At the GW (G0W0 from PBEsol) level, cubic BZO (ε = +2.4% along [111], all other strain components zero) shows a calculated band gap of 4.62 eV. Experiment gives unstrained BaZrO3 (cubic perovskite, Pm-3m) a band gap of 5.3 eV. According to HSE06, an ultrathin sheet of TiMo$_{3}$S$_{6}$Se$_{2}$ (under an in-plane biaxial strain of +2%) (remark: doubtful: the step to a band edge, which was taken from another method's bands, may not hold here) has a calculated smallest direct gap of 0.546 eV. At the PBEsol level, rhombohedral Mn$_{2}$SeTe (#160) (AFM, alternating (0001) planes) shows a largest spin moment on one atom of 3.915 μB and an energy relative to the ferromagnetic start of -223.2 meV per Mn atom. At the MACE-MPA-0 (machine-learned potential) level, cubic K$_{2}$LiMnF$_{6}$ (#225) shows a volume of 13.9 Å³ per atom.